PBEsol predicts that Si: silicon with 3 B and 1 Ga added, and 3 Si removed, in charge state −1, structure ed2cf4 has an energy referenced to the starting point of -0.98 eV. r²SCAN gives HfO2: the (−111) surface of monoclinic HfO2 with 3 O and 2 H added, structure e80cf7 an energy referenced to the starting point of -2.35 eV.